r²SCAN+U run on orthorhombic Ba₄Mn₃O₁₀ (Cmce, #64), T = 600 K finished: lattice thermal conductivity = 1.8 W/(m K), isotopically pure lattice thermal conductivity = 1.8 W/(m K), lattice thermal conductivity in 100 nm grains = 1.5 W/(m K), lattice thermal diffusivity = 0.63 mm²/s, isochoric heat capacity = 2.77 MJ/(m³ K), heat capacity weighted anharmonic linewidth percent of frequency = 4.2
r²SCAN run on Cu2CdSnSe2S2 (Fmm2), at 300 K finished: lattice thermal conductivity (a) = 5.4 W/(m K), lattice thermal conductivity (b) = 5.4 W/(m K), lattice thermal conductivity (c) = 4.3 W/(m K)
r²SCAN run on ZrV2Se4 (Cm), at 300 K finished: lattice thermal conductivity = 5.4 W/(m K), isotopically pure lattice thermal conductivity = 5.5 W/(m K), lattice thermal conductivity in 100 nm grains = 3.5 W/(m K), lattice thermal diffusivity = 2.9 mm²/s, isochoric heat capacity = 1.85 MJ/(m³ K), heat capacity weighted anharmonic linewidth percent of frequency = 0.91
r²SCAN run on trigonal AlCu₂GaO₄ (P-3m1, #164), T = 600 K finished: lattice thermal conductivity (a) = 14 W/(m K), lattice thermal conductivity (b) = 14 W/(m K), lattice thermal conductivity (c) = 21 W/(m K)
r²SCAN run on rhombohedral Cd₂NaP₃Zn₂ (R-3m, #166), T = 300 K finished: lattice thermal conductivity (a) = 4.1 W/(m K), lattice thermal conductivity (b) = 4.1 W/(m K), lattice thermal conductivity (c) = 1.1 W/(m K)
r²SCAN+rVV10 run on Ba4As2S (I-42d), at 600 K finished: lattice thermal conductivity (a) = 0.61 W/(m K), lattice thermal conductivity (b) = 0.61 W/(m K), lattice thermal conductivity (c) = 0.63 W/(m K)
r²SCAN run on LaCuTeS (P21/c), at 600 K finished: lattice thermal conductivity = 0.92 W/(m K), isotopically pure lattice thermal conductivity = 0.92 W/(m K), lattice thermal conductivity in 100 nm grains = 0.78 W/(m K), lattice thermal diffusivity = 0.54 mm²/s, isochoric heat capacity = 1.72 MJ/(m³ K), heat capacity weighted anharmonic linewidth percent of frequency = 6.1
r²SCAN run on monoclinic AsAuSi (C2, #5), T = 600 K finished: lattice thermal conductivity = 11 W/(m K), isotopically pure lattice thermal conductivity = 11 W/(m K), lattice thermal conductivity in 100 nm grains = 5.5 W/(m K), lattice thermal diffusivity = 5.7 mm²/s, isochoric heat capacity = 1.95 MJ/(m³ K), heat capacity weighted anharmonic linewidth percent of frequency = 0.95
r²SCAN run on tetragonal CdCu₂O₄ (I4₁/a, #88), T = 600 K finished: lattice thermal conductivity (a) = 4.1 W/(m K), lattice thermal conductivity (b) = 4.1 W/(m K), lattice thermal conductivity (c) = 5.2 W/(m K)
r²SCAN run on trigonal CaF₆SrZn (P-31c, #163), T = 300 K finished: lattice thermal conductivity (a) = 2.2 W/(m K), lattice thermal conductivity (b) = 2.2 W/(m K), lattice thermal conductivity (c) = 2.2 W/(m K)
r²SCAN+rVV10 run on Ge2SbSe3 (P21/m), at 600 K (remark: metallic, and in good metals electrons carry most of the heat; the lattice part leaves out scattering by electrons, so may be too high) finished: lattice thermal conductivity (b) = 1.8 W/(m K)
r²SCAN run on tetragonal Ag₂MgS₄Sn (I-4, #82), T = 300 K finished: lattice thermal conductivity (a) = 0.75 W/(m K), lattice thermal conductivity (b) = 0.75 W/(m K), lattice thermal conductivity (c) = 0.71 W/(m K)
r²SCAN+rVV10 run on NaGdSe2 (R-3m), at 600 K finished: lattice thermal conductivity (a) = 2.3 W/(m K), lattice thermal conductivity (b) = 2.3 W/(m K), lattice thermal conductivity (c) = 0.78 W/(m K)
r²SCAN run on tetragonal Cu₂GaInS₄ (I-42m, #121), T = 300 K finished: lattice thermal conductivity = 8.3 W/(m K), isotopically pure lattice thermal conductivity = 8.4 W/(m K), lattice thermal conductivity in 100 nm grains = 3.4 W/(m K), lattice thermal diffusivity = 4.4 mm²/s, isochoric heat capacity = 1.90 MJ/(m³ K), heat capacity weighted anharmonic linewidth percent of frequency = 2.2
r²SCAN+U run on monoclinic BaCo₃O₁₄P₄ (P2₁/c, #14), T = 300 K finished: lattice thermal conductivity = 2.4 W/(m K), isotopically pure lattice thermal conductivity = 2.4 W/(m K), lattice thermal conductivity in 100 nm grains = 1.9 W/(m K), lattice thermal diffusivity = 1.1 mm²/s, isochoric heat capacity = 2.28 MJ/(m³ K), heat capacity weighted anharmonic linewidth percent of frequency = 2.0
r²SCAN run on rhombohedral AlIn₂O₆Sc (R3, #146), T = 300 K finished: lattice thermal conductivity = 11 W/(m K), isotopically pure lattice thermal conductivity = 11 W/(m K), lattice thermal conductivity in 100 nm grains = 5.6 W/(m K), lattice thermal diffusivity = 4.0 mm²/s, isochoric heat capacity = 2.79 MJ/(m³ K), heat capacity weighted anharmonic linewidth percent of frequency = 1.7